Calculated properties

When an O atom (bonded to 1 In and 2 Ga; 3.36 Å from the defect) at an O vacancy (charge +2; the missing O was bonded to 2 In and 1 Ga; nearest metals Ga at 1.7 Å, In at 2.5 Å, In at 2.7 Å, Zn at 3.1 Å and In at 3.4 Å) in low-density non-crystalline InGaZnO4 (mass density 4.75 g/cm³) is calculated with DFT-r2SCAN (remark: such values missed their lab check; a learned potential made the glass), the oxygen-17 quadrupolar coupling C_Q is 5.20 MHz and the η (EFG) is 0.52.